Al5 Li1 P4 Te2 in Pmc2_1 / r2SCAN / net magnetic moment μ 0.0 μB/atom
Cr1 O6 Pt2 in C2/m / r2SCAN+U / E_f -1.1 eV atom⁻¹